According to r2SCAN meta-GGA, triclinic CdGe$_{4}$In$_{4}$N$_{12}$Zn$_{3}$ [P1] has a calculated min. direct gap of 1.12 eV.

According to HSE06 hybrid DFT, cubic Mg$_{27}$S$_{4}$Se$_{7}$Te$_{16}$ [F$\bar{4}$3m] has a calculated min. direct gap of 1.59 eV.